orthorhombic Zn₃BeTeS₃ [Imm2], ordered, space group Cm, 42% unlike pairs / r2SCAN0 / onset of strong absorption (10 per μm) 4.948 eV / reflectance at 589 nm 16.18 % / refractive index at 589 nm 2.346 / extinction coefficient at 589 nm 0.000 / refractive index at 193 nm 3.345 / extinction coefficient at 193 nm 0.948
MgZn5S4Te2 [R3] / DFT-HSE06 / onset of strong absorption (10 per μm) 4.092 eV / reflectance at 589 nm 17.68 % / refractive index at 589 nm 2.451 / extinction coefficient at 589 nm 0.000 / refractive index at 193 nm 2.774 / extinction coefficient at 193 nm 1.778
magnesium metasilicate post-perovskite [Cmcm], under biaxial strain of -1% in the (001) plane / DFT-HSE06 / onset of strong absorption (10 per μm) 8.706 eV / reflectance at 589 nm 6.796 % / refractive index at 589 nm 1.705 / extinction coefficient at 589 nm 0.000 / refractive index at 193 nm 1.831 / extinction coefficient at 193 nm 0.000; vs experimental value: unstrained MgSiO3 (clinoenstatite): refractive index = 1.66 (at 589 nm, single listed index)
orthorhombic ZrAu₂K₂Te₄ [C222] / r2SCANh / onset of strong absorption (10 per μm) 2.102 eV / reflectance at 589 nm 33.76 % / refractive index at 589 nm 3.709 / extinction coefficient at 589 nm 0.472 / refractive index at 193 nm 2.053 / extinction coefficient at 193 nm 1.464
SrSbAsO6 [P312], +4.5% shear strain between [1-100] and [0001] / DFT-r2SCAN / onset of strong absorption (10 per μm) 4.905 eV / reflectance at 589 nm 9.091 % / refractive index at 589 nm 1.863 / extinction coefficient at 589 nm 0.000 / refractive index at 193 nm 1.864 / extinction coefficient at 193 nm 0.540
cubic ZrCu₃LiTe₄ [P4̄3m] / DFT (LDA) / onset of strong absorption (10 per μm) 2.000 eV / reflectance at 589 nm 40.49 % / refractive index at 589 nm 4.344 / extinction coefficient at 589 nm 0.801 / refractive index at 193 nm 1.857 / extinction coefficient at 193 nm 2.058
orthorhombic ZnHF [Pmn2₁] / DFT-PBEsol / onset of strong absorption (10 per μm) 3.016 eV / reflectance at 589 nm 16.58 % / refractive index at 589 nm 2.373 / extinction coefficient at 589 nm 0.000 / refractive index at 193 nm 1.758 / extinction coefficient at 193 nm 0.869
tetragonal germanium monosulfide (GeS) [P4/nmm] / rev-vdW-DF2 / onset of strong absorption (10 per μm) 1.013 eV / reflectance at 589 nm 60.29 % / refractive index at 589 nm 5.493 / extinction coefficient at 589 nm 3.629 / refractive index at 193 nm 0.959 / extinction coefficient at 193 nm 1.704; vs experimental value: GeS (Pnma): refractive index = 3.48 (at 589 nm)
orthorhombic BiAlTe [Pnma] / DFT-r2SCAN / onset of strong absorption (10 per μm) 1.991 eV / reflectance at 589 nm 39.44 % / refractive index at 589 nm 4.276 / extinction coefficient at 589 nm 0.640 / refractive index at 193 nm 1.098 / extinction coefficient at 193 nm 2.147
Na2TaVS4 [P-62m] / r2SCANh / onset of strong absorption (10 per μm) 1.727 eV / reflectance at 589 nm 42.59 % / refractive index at 589 nm 4.107 / extinction coefficient at 589 nm 1.592 / refractive index at 193 nm 2.236 / extinction coefficient at 193 nm 1.571
ZnSiP2 [Pna21], +0.75% uniaxial strain along [100] / DFT-PBEsol / onset of strong absorption (10 per μm) 2.563 eV / reflectance at 589 nm 36.37 % / refractive index at 589 nm 4.037 / extinction coefficient at 589 nm 0.071 / refractive index at 193 nm 1.431 / extinction coefficient at 193 nm 2.761; vs experimental value: unstrained ZnSiP2 (I-42d): refractive index = 3.06 (at 900 nm, in the basal plane, 300 K)
4H-germanium, +3% shear deformation between [112̄0] and [11̄00] / DFT-r2SCAN / onset of strong absorption (10 per μm) 1.777 eV / extinction coefficient at 589 nm 1.200 / refractive index at 193 nm 1.028 / extinction coefficient at 193 nm 2.732; vs experimental value: unstrained Ge (diamond, Fd-3m): refractive index = 4 (300 K)
tetragonal ZrBi₂Ag₂O₄Se₂ [I4/mmm], under biaxial strain of +0.75% in the (001) plane / DFT-PBEsol / onset of strong absorption (10 per μm) 1.535 eV / reflectance at 589 nm 36.61 % / refractive index at 589 nm 3.883 / refractive index at 193 nm 1.850 / extinction coefficient at 193 nm 1.919
monoclinic Ag₃P₁₁ [Cm] / DFT-HSE06 / onset of strong absorption (10 per μm) 2.393 eV / reflectance at 589 nm 34.23 % / refractive index at 589 nm 3.815 / extinction coefficient at 589 nm 0.137 / refractive index at 193 nm 1.937 / extinction coefficient at 193 nm 2.294
rhombohedral Zr₂PtS₃Se₃ [R3] / rev-vdW-DF2 / onset of strong absorption (10 per μm) 1.123 eV / reflectance at 589 nm 42.55 % / refractive index at 589 nm 3.548 / extinction coefficient at 589 nm 2.005 / refractive index at 193 nm 1.796 / extinction coefficient at 193 nm 1.777
monoclinic CdAu₂SiS₃Se [Cm] / MVS / onset of strong absorption (10 per μm) 3.060 eV / reflectance at 589 nm 22.48 % / refractive index at 589 nm 2.803 / extinction coefficient at 589 nm 0.023 / refractive index at 193 nm 2.177 / extinction coefficient at 193 nm 1.555